indium gallium zinc oxide (R3m), Mn incorporated on the Zn sublattice
functional: r2SCAN
r_min(Mn–O), charge state q = +3: 1.73 Å
distance of the Mn atom from the lattice site, charge +3: 0.12 Å
r_min(Mn–O), charge state q = +2: 1.83 Å
distance of the Mn atom from the lattice site, charge +2: 0.18 Å
r_min(Mn–O), charge state q = +1: 1.90 Å
distance of the Mn atom from the lattice site, charge +1: 0.18 Å

monoclinic HfO2 (P21/c), Mn on Hf's site
functional: HSE06
remark: this charge state isn't settled
r_min(Mn–O), charge state q = +3: 1.80 Å
distance of the Mn atom from the lattice site, charge +3: 0.42 Å
r_min(Mn–O), charge state q = +1: 1.83 Å
distance of the Mn atom from the lattice site, charge +1: 0.30 Å
r_min(Mn–O), charge state q = 0: 1.83 Å
distance of the Mn atom from the lattice site, charge 0: 0.28 Å